First-principles data

Calculations on gaseous ScHEt2 (name: diethylhydridoscandium) with binary-encounter-Bethe (BEB) theory on G0W0 levels//ωB97X-D3(BJ) (remark: not checked against measurements) yield a total ionization cross section at an incident electron energy of 70 eV of 17.4 Å², a total ionization cross section at an incident electron energy of 100 eV of 16.7 Å², a total ionization cross section at an incident electron energy of 200 eV of 13.0 Å², a total ionization cross section at an incident electron energy of 500 eV of 7.49 Å² and a total ionization cross section at an incident electron energy of 1000 eV of 4.51 Å².